First-principles data

- 4H-ZnS, P63mc configuration 2 prior to optimization: DFT-PBEsol (remark: doubtful: the k-mesh, or the interpolation on it, may be too coarse) ΔE relative to P63mc (form 1) 0.22 meV atom⁻¹
- wurtzite CdS, under +4.5% shear between [11-20] and [0001]: DFT-PBE lowest zone-center optical phonon frequency (negative if imaginary) 43.72 cm-1
- BiPtHo [P42/mmc]: WC net spin moment 1.2 μ_B/atom
- Cr4MgS8 [R3m], uniaxial strain ε = +1.5% along [11-20]: DFT-PBE V/N 18 A^3/atom
- HfTi3Si8 [Amm2]: DFT-PBE V/N 15 A^3/atom
- Mg2Cd4SeS5 [P3m1]: DFT-PBEsol V/N 25 A^3/atom
- Co4GeSi3 [R3], +1.5% biaxial strain in the (0001) plane: SevenNet-0 (machine-learned potential) strain energy 4.786 meV atom⁻¹, average in-plane normal stress (+ tensile, − compressive) 4.478 GPa
- YRuB [P-62m]: DFT-PBE (remark: doubtful) DOS near E_F (about ±0.2 eV) 0.734 states/eV per atom